Calculated properties

[DFT-PBEsol] Nb2TaPO10 [Cm], under 8 GPa pressure: lattice parameter a = 7.680 angstrom, cell length b = 6.852 angstrom, lattice parameter c = 7.091 angstrom, density = 5.889 g/cm^3, average distance from each atom to its closest neighbor = 1.766 angstrom, mean distance between the phosphorus site and the 6 closest atoms = 1.798 angstrom
[DFT-PBEsol] Fe8Si [I4/mmm], in the ferromagnetic phase: lattice parameter a = 7.277 angstrom, lattice parameter c = 3.447 angstrom, density = 8.637 g/cm^3, average distance from each atom to its closest neighbor = 2.343 angstrom
[DFT-PBEsol] ScTiCu4 [P4/mmm]: lattice parameter a = 3.189 angstrom, lattice parameter c = 8.124 angstrom, density = 6.972 g/cm^3, average distance from each atom to its closest neighbor = 2.596 angstrom
[DFT-r2SCAN] Ti8AgPdZn2 [I4/mmm], +1% uniaxial strain along [001]: lattice parameter a = 4.215 angstrom, lattice parameter c = 22.04 angstrom, density = 6.175 g/cm^3, average distance from each atom to its closest neighbor = 2.779 angstrom, shortest center-to-vertex distance in the Ag coordination polyhedron = 2.834 angstrom, longest Ag–X distance (X = first-shell neighbor) = 2.980 angstrom